We ran PBE0-D3(BJ)//ωB97X-D3(BJ) on the reactant complex of the gas-phase abstraction Ru(EtCp)(dmpd) + F → Ru(cyclo[C(CH2CH2)CHCHCHCH])(dmpd) + HF (doublet; dmpd: 2,4-dimethylpentadienyl) (remark: not checked against measurements) and found that its ΔH(298 K) relative to separated reactants is -231.7 kJ/mol.